Computed values

CsZnCdBO3Cl2 in R3 was studied in LDA, where its bulk elastic modulus equals 34 GPa.
ScAl₅N₆ in P4̄m2 (ε_biax = -0.8% in the (110) plane) was studied in PBEsol (remark: without LO-TO splitting), where its highest phonon wavenumber at q = 0 (without LO–TO splitting) equals 831 cm⁻¹.